cesium ytterbium bromide (CsYbBr3) in #221; r²SCAN+rVV10; formation energy -2.18 eV/atom
rubidium thallium rhenium oxide (RbTlRe2O8) in #82; r²SCANh; formation energy -1.81 eV/atom
2H-AgNiO2 in P63/mmc; r²SCAN+rVV10; formation energy -0.84 eV/atom
cerium cobalt iridium boride (Ce4Co3Ir7B4) in #166; r²SCAN; formation energy -0.66 eV/atom
Eu2PO4Cl in #160; r²SCAN+rVV10; formation energy -2.99 eV/atom
Y3CrO4Se2 in P-3m1; r²SCAN+rVV10; formation energy -2.99 eV/atom
cesium cobalt platinum selenide (Cs2Co2PtSe4) in #69; r²SCAN+rVV10; formation energy -0.71 eV/atom
lithium protactinium nitride (LiPaN2) in #141; r²SCAN; formation energy -1.61 eV/atom
Ti4Ru intermetallic in #87; r²SCAN; formation energy -0.33 eV/atom
double perovskite TaScSr2O6 in #14; HSE06; formation energy -3.32 eV/atom
ZrSc2As2Se2 in #12; r²SCAN+rVV10; formation energy -1.58 eV/atom
HfGa2 intermetallic in #141; r²SCAN; formation energy -0.50 eV/atom
FeOCl in #129; r²SCAN+U+rVV10; formation energy -1.34 eV/atom [experimental value: FeOCl (rhombic, Pmmn): formation enthalpy -408.4 kJ/mol (298 K)]
KLaCu2As2 in P-3m1; r²SCAN; formation energy -0.82 eV/atom
Sr3BO3As in #194; PBE; formation energy -2.36 eV/atom
nickel palladium oxide (Ni2PdO4) in #65; r²SCAN+U; formation energy -0.95 eV/atom
magnesium vanadium hydride (MgV2H7) in #139; r²SCAN; formation energy -0.19 eV/atom
barium titanium oxide (BaTiO3) in #194; r²SCAN; formation energy -3.38 eV/atom [experimental value: BaTiO3 (P4mm): formation enthalpy -1659.8 kJ/mol (298 K)]
CoSiSb in #31, non-spin-polarized; r²SCAN; formation energy 0.05 eV/atom
211 MAX phase AlTa2C; r²SCAN; formation energy -0.59 eV/atom
Cs3BAsP in Cc; HSE06; formation energy -0.43 eV/atom
TaNiPt intermetallic in #51; r²SCAN; formation energy -0.57 eV/atom
Y2MgCo intermetallic in #31; PBE; formation energy -0.05 eV/atom
Bi3O4Br2 in #65; r²SCAN+rVV10; formation energy -1.19 eV/atom
Rb2TiF6 in P-3m1; r²SCAN+rVV10; formation energy -3.58 eV/atom
PuO2(OH)2 in Pc; r²SCAN+rVV10; formation energy -1.96 eV/atom
Ta5Zn18 intermetallic in #47, non-spin-polarized; r²SCAN; formation energy -0.03 eV/atom
ErSbO4 in #14; r²SCAN; formation energy -2.67 eV/atom
Rh2HfSn intermetallic in #225; PBE; formation energy -0.74 eV/atom
YPoCl in #59; r²SCAN+rVV10; formation energy -1.90 eV/atom
Hf3Os2RhP3 in Amm2; r²SCAN; formation energy -1.05 eV/atom
Zr3Pd2CuAl3 intermetallic in #189; r²SCAN; formation energy -0.67 eV/atom